| crystal | space group | system | theory | remark | result |
|---|---|---|---|---|---|
| monoclinic H3LiO2 | No. 12 | neutral H vacancy (VH) (site 1 of 2), supercell size: 48 atoms | LDA | - | total spin magnetic moment of the cell 1 μB; max. atomic spin moment m_s 0.224 μB |
| monoclinic At2Mn | No. 12 | neutral Li in an interstitial position (Li_i), supercell size: 36 atoms | rVV10 | doubtful | total spin magnetic moment of the cell 0.000 μB; max. atomic spin moment m_s 4.447 μB |
| A15 Mo3Si | No. 223 | Ca dopant on a Mo site (CaMo), 1/24 substitution | PBEsol | - | substitutional energy 2.7 eV |
| tetragonal Ba2CuO4Zn | No. 123 | neutral O vacancy (VO) (5-fold site), 32-site supercell, all Δμ = 0 relative to the elemental phases | HSE06 | doubtful: it includes the strain energy of another functional's geometry | defect formation energy 3.3 eV |
| orthorhombic CoCu3Y4 | No. 25 | Pd dopant on a Cu site (PdCu) (site 3 of 3), 1/12 substitution | MACE-MPA-0 (machine-learned potential) | - | substitutional energy -1.4 eV |
| orthorhombic N2ScTi2 | No. 71 | - | PBEsol | - | density of states N(E) averaged over approximately E_F ± 0.2 eV 0.533 states/eV per atom |
| WZ InP | - | Ag dopant on an In site (AgIn), 1/24 substitution | r2SCAN | - | lattice parameter along the a axis 4.159 Å; length of lattice vector c 6.837 Å; mean distance between the dopant and its 4 nearest neighbours 2.478 Å; lattice volume change on a per-atom basis -0.551 % |
| rhombohedral Ag3F7Ti | No. 160 | Bi dopant on a Ti site (BiTi), 1/4 substitution | PBEsol | - | total spin magnetic moment of the cell 1 μB; max. atomic spin moment m_s 0.122 μB |
| monoclinic PdSe3Sn | No. 12 | - | r2SCAN+rVV10 | - | lattice parameter along the a axis 15.34 Å; cell parameter along the b axis 3.756 Å; length of lattice vector c 9.598 Å |
| trigonal CMo2Pt | No. 164 | - | PBEsol | - | heat of formation -0.2 eV/atom |
| orthorhombic F7KTl2 | No. 65 | - | PBEsol | - | electron band mass 0.41 mₑ |
| CaCuBi | P63mc | - | PBEsol | - | heat of formation -0.5 eV/atom |
| orthorhombic NiTi3 | No. 63 | (001) facet, slab thickness = 4.1 Å | vdW-DF2 | doubtful: it includes the strain energy of another functional's geometry | surface energy σ 1.5 J/m^2 |
| Rb2ZrBrCl5 | I4mm | - | LDA | - | harmonic mean of the directional hole effective masses 0.967 mₑ |
| Rh3Ni | Fmmm | - | PBEsol | doubtful: it relaxed to a cell whose proportions differ from the given one's by over 8% | compression modulus 271 GPa |
| tetragonal GaScZn2 | No. 123 | Ge dopant on a Ga site (GeGa), dopant: Ge, 25% | PBEsol | - | density of states N(E) averaged over approximately E_F ± 0.4 eV 0.457 states/eV per atom |